Simulation summary

r2SCAN predicts that a Zn atom (bonded to 4 O; to 5 O without the defect; 2.39 Å from the defect) at an O vacancy (charge +2; the missing O was bonded to 1 In and 3 Zn; nearest metals Zn at 2.2 Å, In at 2.2 Å, Zn at 2.4 Å, Zn at 2.5 Å and Zn at 3.3 Å) in non-crystalline InGaZnO₄ (remark: not checked against measurements; a learned potential made the glass; without the cell's charged background, about 0.2 eV higher per unit of positive charge; with the core hole its sign may differ) has a Zn 1s binding energy shift in the initial-state approximation, relative to the Zn mean in the pristine film of -0.12 eV and an initial-state Zn 1s core-level shift (CLS) from the same atom's binding energy in the pristine structure of 0.42 eV.